## NbSbO5 (P4/nmm)
DFT-PBEsol results
electron effective mass: 0.44 m_e

## NaHCl2 (Pnnm), +3% strain applied along the [010] axis
DFT (LDA) results
electron effective mass: 0.41 m_e

## wurtzite CdS, +1% strain applied along the [1-100] axis
mBEEF results
electron effective mass: 0.18 m_e
experiment: unstrained CdS (hexagonal, P63mc): electron mass = 0.21 m_e

## CF4 phase II, under 2 GPa
r²SCAN+D3(BJ) results
electron effective mass: 0.65 m_e